{"formula": "tetragonal BaTiO3", "sg": "P4mm", "case": "Ge on Ba's site, with the pure elements as reservoirs", "xc": "rev-vdW-DF2 with HSE06 band edges", "remark": "the perfect host is probably unstable at 0 K; not checked against measurements", "midgap formation energy [eV]": 4.83, "q minimizing the formation energy E_f(q) at E_F = E_g/2 above the VBM [e]": 0.00}
{"formula": "InGaZnO₄", "sg": "P2/m, monoclinic", "case": "gallium–oxygen divacancy, ordered cations, at the O site with nearest neighbours 2 Ga + 2 Zn (d_avg = 1.99 Å), spin moment 2 μB in the +1 charge state and 1 μB in the 0 charge state", "xc": "HSE", "remark": "one charge is never the lowest (negative U); the carrier changes its orbital on the way; such barriers missed their lab check, and real ones can be far lower", "Marcus barrier for electron capture in charge state +1 [eV]": 0.34, "classical hole trapping barrier from configuration-coordinate potential energy curves, defect charge 0 before capture [eV]": 0.00, "Marcus barrier height for hole trapping at the defect with charge 0 [eV]": 0.00}
{"formula": "NiAl(110) (clean surface)", "case": "surface Ni atom (bonded to 6 Al and 3 Ni, and to O of the adsorbate; 0.2 Å below the adsorbate-free surface's top heavy atom) beside intact adsorbed SO2, surface coverage 1.08 nm⁻²", "xc": "r2SCAN+rVV10", "d_min(Ni–Al) [Å]": 2.29, "maximum bond distance r_max(Ni–Al) [Å]": 2.69, "length of the shortest nickel–nickel bond [Å]": 2.67, "largest bond length d(Ni–Ni) [Å]": 2.76, "distance from surface Ni to the bonded O atom of the adsorbate [Å]": 2.20}
{"formula": "the gas-phase dissociative electron attachment e⁻ + CHF2Cl → CF2Cl⁻ + H", "xc": "r2SCAN-D4//ωB97X-D3(BJ)", "remark": "not checked against measurements", "E_th (thermochemical, 0 K) [eV]": 2.18}